amorphous HfO2 with 6.7 OH per nm², reaction Hf(NMe2)4 → HfC8H24N4(H)* (in which the surface's O-H bond parts, with what it took from the surface in brackets; Hf(NMe2)4 = tetrakis(dimethylamido)hafnium) at a full inhibitor layer of butanoic acid (bound by nPrCOOH + OH* → C4H7O2* + H2O; 5.0 per nm²), 1.19 nm² cell, gas at 10 Pa; transition-state theory on HSE06-D3(BJ)//r2SCAN+rVV10 (remark: not checked against measurements; a higher saddle may lie on the way; a surface atom is drawn up, over an unknown barrier; an unconfirmed saddle; one patch of a glass that a learned potential made; with estimated vibrations); common logarithm of the forward reaction rate coefficient (per second, from the adsorbed state) at 250 °C: -24.0